Simulation summary

[harmonic transition-state theory on rev-vdW-DF2] surface reaction CH₃(a) → CH₂(a) + H(a) on Rh(111) with CH₃ preadsorbed at 7.9 nm⁻², periodic surface cell of 1.01 square nanometres (remark: this method missed its lab check on clean surfaces' barriers; the layer rearranges into a higher form than its reference, and a lower one may exist; the search may have missed a lower arrangement of the layer): log10 of the forward rate constant in s⁻¹ at 200 °C = 9.4, log10 of the forward rate constant in s⁻¹ at 300 °C = 10.0, log10 of the forward rate constant in s⁻¹ at 400 °C = 10.5, lg(k_rev/s⁻¹) at 300 °C, site-normalised, unit coverages = 10.5
[harmonic transition-state theory on RPBE//rev-vdW-DF2] the reaction HBr* → Br* + H* on Si-terminated Mo3Si(110): log10 of the forward rate constant in s⁻¹ at 200 °C = 12.0, log10 of the forward rate constant in s⁻¹ at 300 °C = 12.0, log10 of the forward rate constant in s⁻¹ at 400 °C = 12.0, lg(k_rev/s⁻¹) at 300 °C, site-normalised, unit coverages = 5.2, log₁₀ of the surface reaction probability per collision from the gas phase at 300 °C = -3.7